Computed values

CsRb(NH₂)₂ (Pm) was studied in r²SCAN+rVV10 shifted to the HSE06 gap, where its direct absorption onset at α = 1 μm⁻¹ equals 3.65 eV, its theoretical excess of the optical onset over the energy gap equals 0.24 eV, its direct absorption onset at α = 10 μm⁻¹ equals 5.23 eV, its direct-transition absorption coefficient α(589 nm) equals 0.00 per μm and its ideal PCE at 0.5 μm absorber thickness (direct transitions only) equals 0.9 %.
C₄HF₃N₂O (P2₁/c) was studied in r²SCAN+rVV10 shifted to the HSE06 gap, where its direct absorption onset at α = 1 μm⁻¹ equals 4.18 eV, its theoretical excess of the optical onset over the energy gap equals 0.00 eV, its direct absorption onset at α = 10 μm⁻¹ equals 4.19 eV, its direct-transition absorption coefficient α(589 nm) equals 0.00 per μm and its ideal PCE at 0.5 μm absorber thickness (direct transitions only) equals 0.0 %.